Simulation summary

1. NiMn(10-10) slab (R-3m), 4.9 Å film: PBEsol (remark: doubtful) work function 4.75 eV
2. Pt2Mo-type VNi2(001) slab (Immm), 11.3 Å film: r2SCAN work function 4.94 eV
3. InBiPCl (R3m), sheet, 3 layers: PBE+D3(BJ) (remark: doubtful) work function 5.49 eV
4. Sc4InGa (P-6m2), (11-20) surface, 5.0 Å film: PBE work function 3.46 eV